compound	symmetry	theory	shear modulus [GPa]	Young's modulus [GPa]	experiment
OZn2Zr4	Fd-3m	r2SCAN	60	156	-
Ba2In5Zn3	Ibam	r2SCAN	27	68	-
Au2SnSr2	P4/mbm	r2SCAN	14	37	-
Cu3Mo2O8(OH)2	P-1	r²SCAN+U	27	66	-
Hf5Sn2	Cmcm	r²SCAN+rVV10	45	119	-
cubic AlF6K2Li	Fm-3m	r2SCAN	32	80	-
Ag8In	I4/mmm	r2SCAN	28	76	-
CuSe3TlZr	Cmcm	r2SCAN	23	58	-
MgO4Zn3	Cm	r2SCAN	44	120	-
AlNZr3	Cmcm	r2SCAN	97	239	-
ilmenite-type CdO3Sn	-	r²SCAN+U	49	134	-
C2SSc4	R-3m	r2SCAN	63	155	-
Li2Mg2Sr	R-3m	r2SCAN	11	27	-
RbSr2BiO5	Immm	r²SCAN+rVV10	46	118	-
Sc5GeTe4	C2/m	r²SCAN+rVV10	42	105	-
CdMn2O6Sn	R3	r2SCAN	63	166	-
Ni9Tc7	I4/mmm	r2SCAN	107	282	-
O18V13Zn	P1	r²SCAN+U	79	199	-
Ba2HfIrO6	Fm-3m	r2SCAN	91	234	-
B33 NiZr	Cmcm	r2SCAN	39	107	-
Cr2MgSe4	Fd-3m	r2SCAN	29	77	-
BeSe2Zn	I-42d	r2SCAN	41	104	-
Mo3Al2Si4	C222	r2SCAN	146	352	-
AlSiTe3	P-31m	r²SCAN+rVV10	18	45	-
Er4GaNi3	Pmm2	r2SCAN	29	77	-
Co2FeMn	Fm-3m	r2SCAN	125	310	-
Lu2Mo2C3	C2/m	r2SCAN	95	241	-
GeMg2O4	Pnma	r²SCAN+U	74	186	shear modulus 72 GPa (olivine, single crystal, 298 K, isotropic average)
RbS2Sc	P63/mmc	r2SCAN	32	80	-
HfZn2Al	P4/mmm	r2SCAN	80	195	-
CaPt4Si2	P42/mnm	r2SCAN	57	154	-
CoMn	Pm-3m	r²SCAN+rVV10	124	311	-